DFT results

Compound; Method; Mean on site force constant (Mg) [N/m]; Mean on site force constant (V) [N/m]; Mean on site force constant (O) [N/m]
brannerite-type magnesium metavanadate; r2SCAN+rVV10; 149; 754; 270